DFT results

At the B2GP-PLYP-D3(BJ)//ωB97X-D3(BJ) level, the SnBr + O⁺ + 2e⁻ channel in the electron ionization of gas-phase SnOBr (remark: not checked against measurements) shows a thermodynamic threshold energy at 0 K of 16.92 eV.

At the CCSD(T)//ωB97X-D3(BJ) level, the gas-phase ion-pair formation e⁻ + GeH3I → GeH2I⁺ + H⁻ + e⁻ (remark: not checked against measurements) shows a thermodynamic threshold energy at 0 K of 10.41 eV.

According to PBE0-D3(BJ)//ωB97X-D3(BJ), the gas-phase ion-pair formation e⁻ + Ru(acac)(CO)2 → Ru(CO)2⁺ + acac⁻ + e⁻ (acac: acetylacetonato) (remark: not checked against measurements) has a thermodynamic threshold energy at 0 K of 9.11 eV.

According to PBE0-D3(BJ)//ωB97X-D3(BJ), the gas-phase dissociative electron attachment e⁻ + BCl2(NHtBu) → BCl2 + NHtBu⁻ (remark: not checked against measurements) has a thermodynamic threshold energy at 0 K of 4.80 eV.

According to ωB97M-V//ωB97X-D3(BJ), the gas-phase reaction of Te(SH) with a free electron to produce Te and the SH⁻ anion (remark: not checked against measurements) has a thermodynamic threshold energy at 0 K of 0.00 eV.

According to ωB97M-V//ωB97X-D3(BJ), the reaction Mo(OAc)₃(g) + e⁻ → Mo(OAc)₂(g) + OAc⁻(g) (remark: not checked against measurements) has a thermodynamic threshold energy at 0 K of 1.06 eV.

At the CCSD(T)//ωB97X-D3(BJ) level, the gas-phase dissociative ionization e⁻ + InH2(OMe) → InH2⁺ + OCH3 + 2 e⁻ (remark: not checked against measurements) shows a thermodynamic threshold energy at 0 K of 10.10 eV.

According to PBE0-D3(BJ)//ωB97X-D3(BJ), dissociative electron attachment to gas-phase CoH₂ yielding CoH⁻ + H (remark: not checked against measurements; a ground state's spin is unsure) has a thermodynamic threshold energy at 0 K of 1.72 eV.

According to PBE0-D3(BJ)//ωB97X-D3(BJ), the gas-phase dissociative ionization e⁻ + SiBr(OMe)3 → SiBr(OMe)2 + OCH3⁺ (rearranged) + 2 e⁻ (remark: not checked against measurements) has a thermodynamic threshold energy at 0 K of 12.23 eV.

According to r²SCAN-D4//ωB97X-D3(BJ), the gas-phase dissociative electron attachment e⁻ + AcOEt → CH3CH2OCO⁻ + CH3 (parent molecule: ethyl acetate) (remark: not checked against measurements) has a thermodynamic threshold energy at 0 K of 2.58 eV.

At the r²SCAN-D4//ωB97X-D3(BJ) level, the gas-phase dissociative electron attachment e⁻ + Ni(CO)(PH3) → Ni(CO)⁻ + PH3 (remark: not checked against measurements) shows a thermodynamic threshold energy at 0 K of 0.86 eV.

At the r²SCAN-D4//ωB97X-D3(BJ) level, dissociative electron attachment to gas-phase HfOCl₂ yielding O⁻ and HfCl₂ (remark: not checked against measurements) shows a thermodynamic threshold energy at 0 K of 5.96 eV.

According to r²SCAN-D4//ωB97X-D3(BJ), the reaction SnCl₃(NCO)(g) + e⁻ → SnCl₃(g) + NCO⁻(g) (remark: not checked against measurements) has a thermodynamic threshold energy at 0 K of -0.06 eV.

According to r²SCAN-D4//ωB97X-D3(BJ), the gas-phase dissociative electron attachment e⁻ + GeMe3I → GeMe2I⁻ + CH3 (remark: not checked against measurements) has a thermodynamic threshold energy at 0 K of 0.94 eV.

According to PBE0-D3(BJ)//ωB97X-D3(BJ), the gas-phase dissociative ionization e⁻ + BH(NMe2) → BH + NMe2⁺ + 2 e⁻ (remark: not checked against measurements; a ground state's spin is unsure; the ion is taken intact, though it has a lower isomer) has a thermodynamic threshold energy at 0 K of 13.58 eV.

According to ωB97M-V//ωB97X-D3(BJ), the gas-phase dissociative electron attachment e⁻ + GaMe2(OtBu) → GaMe2⁻ + OtBu (remark: not checked against measurements) has a thermodynamic threshold energy at 0 K of 3.13 eV.